Calculated properties

When Mn replacing Ti in cubic TiF₃ (1 in every 8 substituted) is calculated with BLYP, the density of states N(E) averaged over approximately E_F ± 0.4 eV is 0.425 states/eV per atom, the spin polarisation of the electronic states near the Fermi level is 93.05 %, the M_tot per cell is 10.98 μ_B and the largest local magnetic moment (spin contribution) is 4.514 μ_B.
When In replacing Sn (next to 2 Ge and 2 Sn) in Sn₃SiGe₄ [Pmm2, #25] (1 in every 12 substituted) is calculated with DFT-LDA, the density of states N(E) averaged over approximately E_F ± 0.4 eV is 0.125 states/eV per atom.
We ran HSE on Cs2PbCrCl6 [I4/m] and found that its density of states N(E) averaged over approximately E_F ± 0.4 eV is 0.003 states/eV per atom and its largest local magnetic moment (spin contribution) is 3.569 μ_B.
When Co3Cu2Al8 [Cmmm] is calculated with r²SCAN, the density of states N(E) averaged over approximately E_F ± 0.4 eV is 0.349 states/eV per atom.
We ran TM on C replacing N (site 5 of 8) in HfW₃Mo₄N₈ [Pm, #6] (6.25% C doping) (remark: doubtful: the cells may differ in a second way, such as a distortion that only some of them made, so their differences needn't come from the stated change) and found that its density of states N(E) averaged over approximately E_F ± 0.4 eV is 0.370 states/eV per atom.
When Ag replacing Pb in Y₂Au₂Pb [P4₂/mnm, #136] (1 in every 8 substituted) is calculated with GGA-PBEsol, the density of states N(E) averaged over approximately E_F ± 0.4 eV is 0.531 states/eV per atom.
We ran vdW-DF2 on Ba replacing Cs in Cs₂TaBr₂I₄ [C2/m, #12] (1 in every 8 substituted) and found that its density of states N(E) averaged over approximately E_F ± 0.4 eV is 0.785 states/eV per atom.
When Sb replacing Sn in Rh₇Sn [Fm3̄m, #225] (1 in every 4 substituted) is calculated with BEEF-vdW, the density of states N(E) averaged over approximately E_F ± 0.4 eV is 1.138 states/eV per atom.
We ran GGA-PBEsol on Sc₃Pd₂PtSn₃ [P6̄, #174] and found that its density of states N(E) averaged over approximately E_F ± 0.4 eV is 0.401 states/eV per atom.
We ran r2SCAN+SOC on Ge replacing Au in L10 AuCu (12.5% Ge doping) and found that its density of states N(E) averaged over approximately E_F ± 0.4 eV is 0.307 states/eV per atom.
When Mg₄Ta₃TiN₈ [R3̄m, #166] is calculated with MS1, the density of states N(E) averaged over approximately E_F ± 0.4 eV is 0.259 states/eV per atom.
We ran HSE on a neutral Ni vacancy (next to 6 Fe, 2 Mn, 3 Ni and 1 Pd) in Mn2Fe4PdNi5 [P2/m] (24-atom cell) and found that its density of states N(E) averaged over approximately E_F ± 0.4 eV is 0.365 states/eV per atom, its spin polarisation of the electronic states near the Fermi level is -39.50 %, its M_tot per cell is 46.77 μ_B and its largest local magnetic moment (spin contribution) is 3.909 μ_B.
We ran GGA-PBEsol on In replacing Si in LaAu₆Si₂ [P4/mmm, #123] (1 in every 8 substituted) and found that its density of states N(E) averaged over approximately E_F ± 0.4 eV is 0.336 states/eV per atom.
When a neutral H interstitial in LaNiCu11 [P-1] (26-atom cell) is calculated with SG4, the density of states N(E) averaged over approximately E_F ± 0.4 eV is 0.373 states/eV per atom.
We ran HSE on In replacing Mg in MgCu₂Zn₄ [I4/mmm, #139] (1 in every 4 substituted) and found that its density of states N(E) averaged over approximately E_F ± 0.4 eV is 0.263 states/eV per atom.
When a neutral Zr-site vacancy (8-fold site) in Zr₅ZnSb₃ [P6₃/mcm, #193] (cell size N_atoms = 36) is calculated with r²SCAN, the density of states N(E) averaged over approximately E_F ± 0.4 eV is 0.495 states/eV per atom.
We ran WC on a neutral Pt-site vacancy in RuPt [R3̄m, #166] (cell size N_atoms = 32) and found that its density of states N(E) averaged over approximately E_F ± 0.4 eV is 1.295 states/eV per atom.
We ran HSE on Pb substituting for Bi in Sc2Zr2BiAs [I4mm] (1 in 5) and found that its density of states N(E) averaged over approximately E_F ± 0.4 eV is 0.721 states/eV per atom.
We ran GGA-PBEsol on Sc₆PtSn₂ [P31m, #157] and found that its density of states N(E) averaged over approximately E_F ± 0.4 eV is 1.240 states/eV per atom.
When a neutral Ag-site vacancy in Ag₂TcI₆ [R3̄, #148] (cell size N_atoms = 36) is calculated with SG4, the density of states N(E) averaged over approximately E_F ± 0.4 eV is 0.896 states/eV per atom.
We ran r²SCAN on a neutral Zn-site vacancy in TiNiZnIn [F4̄3m, #216] (cell size N_atoms = 32) and found that its density of states N(E) averaged over approximately E_F ± 0.4 eV is 0.467 states/eV per atom.
We ran r²SCAN on vanadium replacing Cr in CrRu₂Sn [R3̄m, #166] (1 in every 8 substituted) (remark: doubtful: the average over energy may be far from the value at the Fermi level itself, and can even change the other way) and found that its density of states N(E) averaged over approximately E_F ± 0.4 eV is 0.492 states/eV per atom.
When a neutral H interstitial in ZrIn3 [I4/mmm] (36-atom cell) is calculated with r²SCAN, the density of states N(E) averaged over approximately E_F ± 0.4 eV is 0.321 states/eV per atom.
When a neutral interstitial F atom in BaOsFeO₆ [P312, #149] (cell size N_atoms = 27) is calculated with r2SCAN+rVV10 (remark: doubtful: the cells may be in different spin or electronic states, so their differences needn't come from the stated change), the density of states N(E) averaged over approximately E_F ± 0.4 eV is 0.279 states/eV per atom, the spin polarisation of the electronic states near the Fermi level is -8.84 % and the M_tot per cell is 6.805 μ_B.